First-principles data

## amorphous In-Ga oxide (In:Ga = 3:1), Ga atom (neighbours O at 1.78, 1.83 and 1.87 Å; nearest metal Ga at 3.00 Å; 1.4 Å from the defect) with the most spin in its sphere at an O vacancy with one H 3.9 Å away (charge 0; as H on metal; the missing O was bonded to 1 In and 2 Ga; the metals nearest to the vacant site are Ga at 1.4 Å, In at 2.2 Å, In at 2.5 Å, In at 2.6 Å and In at 3.6 Å)
r²SCAN results
remark: a learned potential made the glass; this form is never the stable one in HSE06
net s spin on the atom (in its PAW sphere): 0.059 electrons
net p spin on the atom (in its PAW sphere): 0.093 electrons
net d spin on the atom (in its PAW sphere): 0.012 electrons

## amorphous In-Ga oxide (In:Ga = 1:2), Ga atom (neighbours O at 1.79, 1.81, 1.85 and 1.86 Å; nearest metal Ga at 3.16 Å; 2.74 Å from the defect) at an O vacancy holding one H (charge 0; as H on metal; the missing O was bonded to 3 Ga; nearest metals Ga at 1.6 Å, Ga at 2.2 Å, Ga at 2.6 Å, Ga at 2.8 Å and Ga at 3.1 Å)
LAK on r²SCAN geometries results
remark: a learned potential made the glass; this form is never the stable one in HSE06
net s spin on the atom (in its PAW sphere): -0.002 electrons
net p spin on the atom (in its PAW sphere): -0.003 electrons
net d spin on the atom (in its PAW sphere): 0.000 electrons

## amorphous In-Zn oxide (In:Zn = 2:1), O atom (neighbours In at 2.16 Å (which has 3 O), In at 2.20 Å (5 O), In at 2.21 Å (6 O), In at 2.44 Å (5 O); 2.79 Å from the defect) at an O vacancy with one H 3.3 Å away (charge 0; as H on metal; the missing O was bonded to 1 In and 2 Zn; the metals nearest to the vacant site are In at 2.0 Å, In at 2.0 Å, In at 2.6 Å, In at 2.7 Å and In at 3.8 Å)
HSE06 on r²SCAN geometries results
remark: a learned potential made the glass; it may ionize in a larger cell; this form is never the stable one in HSE06
net s spin on the atom (in its PAW sphere): 0.005 electrons
net p spin on the atom (in its PAW sphere): 0.050 electrons

## amorphous In-Zn oxide (In:Zn = 1:5), Zn atom (neighbours O at 1.95, 1.96 and 1.99 Å; nearest metal Zn at 2.86 Å; 1.96 Å from the defect) at an O vacancy with one H 2.1 Å away (charge 0; as H on metal; the missing O was bonded to 4 Zn; the metals nearest to the vacant site are Zn at 1.9 Å, Zn at 2.0 Å, Zn at 2.1 Å, Zn at 2.4 Å and Zn at 2.7 Å)
r²SCAN results
remark: a learned potential made the glass; it may ionize in a larger cell; this form is never the stable one in HSE06
net s spin on the atom (in its PAW sphere): 0.035 electrons
net p spin on the atom (in its PAW sphere): 0.032 electrons
net d spin on the atom (in its PAW sphere): 0.006 electrons